The (11-20) face of HgGaSbTe in R3m (4.4 Å slab) was studied in r²SCAN+D3(BJ), where its specific surface energy equals 0.35 J m-2.
Within PBEsol+DMFT, the (010) face of TiAl$_2$ intermetallic in Pmmn (3.7 Å slab) is found to have a maximum dynamically screened moment of a d shell in the paramagnetic state of 0.325 μ_B, a maximum instantaneous local moment of a d shell of 1.707 μ_B and a quasiparticle mass enhancement of 1.212.
Within PET-OMat-S (machine-learned potential), Sn$_3$Ge$_2$Si in I-4m2 is found to have an E$_f$ of 0.07 eV atom⁻¹.
Within PBEsol, Pb substituting for In (12-fold site) in BaPt4In6 in P-6m2 (1 in 18) is found to have an electronic density of states near the Fermi level (within about 0.4 eV) of 0.359 states/eV per atom.
The (100) surface of Pd8Cu2In in C2/m (19.8 Å film) was studied in HSE06, where its electron work function equals 4.81 eV.
Vac$_{Hf}^{0}$ (12-fold site) in ordered Hf$_{2.5}$Zr$_{1.5}$N in C2/c (simulation box of 40 atoms) was studied in HSE06, where its electronic density of states near the Fermi level (within about 0.4 eV) equals 0.676 states/eV per atom.
The (110) face of MgSc$_5$Pt$_4$ intermetallic in P4/mmm (9.4 Å slab) was studied in HSE06, where its calculated energy gap equals 0.00 eV.
Within N12, Co$_{Ru}$ in LaYRu$_4$ intermetallic in F-43m (1-in-16 replacement) is found to have an electronic density of states near the Fermi level (within about 0.4 eV) of 1.381 states/eV per atom, a spin polarization near the Fermi level of -2.69 % and a highest spin magnetic moment among all atomic sites of 0.480 μ_B.
Within PBEsol, the (100) face of iron monoboride in Cmcm (4.2 Å slab) is found to have a net magnetization of 0.73 μB per atom.
Within EAM (force field), TiFe2Co5 in I4/mmm is found to have a compression modulus of 183 GPa.
the cesium tantalum bromide Cs$_2$TaBr$_6$ in P-3m1 was studied in WC (remark: without LO-TO splitting), where its maximum zone-center phonon frequency (no LO-TO splitting) equals 211 cm-1.
Fe$_5$Al$_2$ intermetallic in R-3m was studied in r²SCAN, where its lattice parameter a equals 4.096 Å and its lattice constant c equals 17.59 Å.
Vac$_{La}^{0}$ in lanthanum aluminum oxide La$_6$Al$_2$O in Fm-3m (pure-element reservoirs, 36-atom supercell) was studied in r²SCAN (remark: doubtful), where its E$_{form}$ equals 1.14 eV.
Within WC, the (100) face of tantalum vanadium oxide TaVO$_5$ in P4/n (10.2 Å slab) (remark: doubtful: the cell's symmetry or starting geometry may have kept it from a lower structure) is found to have an ionization potential of 7.18 eV.
SrMgAg intermetallic in Pnma was studied in r²SCAN, where its E$_f$ equals -0.24 eV atom⁻¹.
perovskite potassium vanadium trifluoride was studied in LDA (remark: not the ground state), where its highest spin magnetic moment among all atomic sites equals 2.384 μ_B.